In6AlGaPtO8 in F-43m, #216 | LDA | energy of mixing from In6Ga2PtO8 and In6Al2PtO8 in the Fm-3m structure: -0.050 meV/atom